Simulation summary

- CdSr5O6 (space group C2/m, No. 12): mBEEF average electron effective mass 0.42 m_e
- YRu2SiP (space group I4mm): DFT-r2SCAN formation energy from the elements -1.12 eV/atom
- RhTeS2 (space group C2/m), +2.4% biaxial strain in the (001) plane: DFT-PBEsol atomic volume 21.3 Å³ per atom
- ScMnPb (space group P63/mmc): vdW-DF electronic density of states near the Fermi level (within about 0.4 eV) 0.985 states/eV per atom, degree of spin polarisation around EF -43.35 %, maximum zone-centre phonon frequency ω_max of the modelled cell 186.7 cm⁻¹, largest atomic spin magnetic moment 3.616 Bohr magnetons
- NaPS2 (space group Cc): TASK harmonic mean of the directional hole effective masses 1.139 m_e
- ZnGa2GeO6 (space group R3, No. 146): r2SCAN+D3(BJ)-ATM lowest zone-center optical phonon frequency (negative if imaginary) 127.7 cm⁻¹, average ε∞ 4.023, direction-averaged n(0) 2.006, double refraction (ne − no) -0.030
- Cu2TeI5Br (space group P1, No. 1): r2SCAN+rVV10 (remark: doubtful) harmonic mean of the directional hole effective masses 0.648 m_e
- PbCaK2O4 (space group P2/m, No. 10): HISS+SOC atomic volume 15.4 Å³ per atom